Computed values

- Rh2CuF11 (Iba2, orthorhombic): r²SCAN+U+rVV10 nearest neighbours (Rh–F) 1.82 Å, nearest neighbours (Cu–F) 1.89 Å
- BaPd4P2 (P42/mnm): DFT-r2SCAN electrons per atom (filled shells, Ba 5p) 6.0, band centre from the Fermi level (filled shells, Ba 5p) -13.05 eV, electrons per atom (filled shells, Pd 4d) 9.3, band centre from the Fermi level (filled shells, Pd 4d) -3.13 eV, electrons per atom (filled shells, P 3p) 3.8, band centre from the Fermi level (filled shells, P 3p) -3.86 eV